First-principles data

Calculations on ScGaB2N4 (space group P-42m) with DFT (PBEsol) yield a Θ_D (elastic) of 690.4 K.

Calculations on YSc2In2N5 (space group R-3m) with DFT (PBEsol) yield a Θ_D (elastic) of 581.5 K.

Calculations on orthorhombic As3GaIn3N (space group Pmm2) with DFT (PBEsol) yield a Θ_D (elastic) of 267.0 K.

Calculations on wurtzite InP with r2SCAN meta-GGA yield a Θ_D (elastic) of 304.2 K. As measured, InP (zincblende, F-43m) has a Debye temperature of 321 K (300 K).

Calculations on tetragonal Ge (space group P4_32_12) with DFT (PBE) yield a Θ_D (elastic) of 322.5 K. In experiments on Ge (phase not stated), the Debye temperature is 374 K (low temperature limit).

Calculations on BiInN2 (space group P4/mmm) with DFT (PBE) yield a Θ_D (elastic) of 365.1 K.

With r2SCAN meta-GGA, we obtain for bcc Fe a Θ_D (elastic) of 422.2 K. Experiment gives it a Debye temperature of 460 K (298 K, calorimetric, from heat capacity).

Calculations on InAlO3 (space group R3c) with r2SCAN meta-GGA yield a Θ_D (elastic) of 638.7 K.